Simulation summary

formula  system  method  remark  mean reaction energy per molecule [eV]
amorphous HfO₂ with 6.7 OH per 100 Å² of surface  full inhibitor layer of (3-aminopropyl)triethoxysilane (bound by APTES + H* → SiC7H18NO2* + C2H6O), 1.19 nm² cell, 1.7 molecules per nm²  r²SCAN+rVV10  this method missed its lab check on layers' densities and losses; one patch of a glass that a learned potential made  -1.49
clean W(110)  full inhibitor layer of benzenethiol (bound by PhSH → C6H5S* + ½ H2), 1.48 nm² cell, 2.0 molecules per nm²  r²SCAN+rVV10  this method missed its lab check on layers' densities and losses  -4.80
clean TiN(100) surface  full inhibitor layer of 2,2,6,6-tetramethyl-3,5-heptanedione (enol) (bound by Hthd → C11H19O2* + ½ H2), 1.78 nm² cell, 1.7 molecules per nm²  r²SCAN+rVV10  this method missed its lab check on layers' densities and losses  -2.65